Compound, Symmetry, Case, Functional, Result
monoclinic SrVO3, P2_1/m, -, r2SCAN+U and HSE06, high-frequency dielectric constant 3.54; ionic dielectric constant 10.0; refractive index 1.88; double refraction 0.242; normal-incidence reflectivity from ε_∞ 0.094; α_el 8.29 Å³ per formula unit
monoclinic TaSe3, P2_1/m, -, HSE06 + SOC, "undoped electrical conductivity normalised by relaxation time τ (third principal axis, 300 K) 1.1 ×10¹⁸ per Ω m s; undoped electrical conductivity normalised by relaxation time τ (third principal axis, 600 K) 3.1 ×10¹⁸ per Ω m s; undoped electrical conductivity normalised by relaxation time τ (third principal axis, 900 K) 5.0 ×10¹⁸ per Ω m s"
monoclinic LiCrP2O7, P2_1, at 300 K, r2SCAN+U, 50% quantile of the κ_L-weighted phonon frequency distribution for a 100 nm grain size 79 cm⁻¹; 90% quantile of the κ_L-weighted phonon frequency distribution for a 100 nm grain size 210 cm⁻¹
tetragonal ordered MgTe0.75Se0.25, P-4m2, hole carriers, PBEsol on HSE06 bands + SOC, drift mobility along the a axis at 300 K 41 cm²/Vs; c-axis drift mobility (300 K) 17 cm²/Vs
tetragonal BaSr2CrO5, I4/mcm, -, r2SCAN+U, avg. on-site spring constant k of Ba 90 N/m; avg. on-site spring constant k of Sr 114 N/m; avg. on-site spring constant k of Cr 525 N/m; avg. on-site spring constant k of O 160 N/m
rhombohedral Ca3SiO5, R3m, holes, r2SCAN + SOC, maximum power factor per unit relaxation time (PF/τ) at 300 K 7.9 ×10¹⁰ W/(m K² s); maximum power factor per unit relaxation time (PF/τ) at 600 K 9.6 ×10¹⁰ W/(m K² s); maximum power factor per unit relaxation time (PF/τ) at 900 K 11 ×10¹⁰ W/(m K² s)
monoclinic RuSi, C2/m, -, r2SCAN, pressure dependence ∂ν_i/∂P of the highest-frequency vibration 3.0 cm-1/GPa; −∂ln ν/∂ln V for the topmost phonon mode 2.08; smallest Gruneisen parameter of phonon modes at 50 cm-1 and above 1.27; K 256 GPa
monoclinic CdBeSe2, Cm, hole carriers, HSE06 + SOC, S at carrier concentration 1e+18 cm⁻³ and T = 900 K 633 μV K⁻¹; S at carrier concentration 1e+19 cm⁻³ and T = 900 K 436 μV K⁻¹; S at carrier concentration 1e+20 cm⁻³ and T = 900 K 248 μV K⁻¹; S at carrier concentration 1e+21 cm⁻³ and T = 900 K 100 μV K⁻¹